First-principles data

hexagonal ScAgGe [P63mc] by BEEF-vdW -> mean atomic volume 19.4 Å³ per atom
Ba3Ca2Ge3 [I-42m] by r2SCAN -> mean atomic volume 33.7 Å³ per atom
monoclinic YBiAl2Se6 [Pm] by r2SCAN+rVV10 -> mean atomic volume 28.2 Å³ per atom
tetragonal CaIn5Sn2 [P4/mmm] by r2SCAN -> mean atomic volume 26.4 Å³ per atom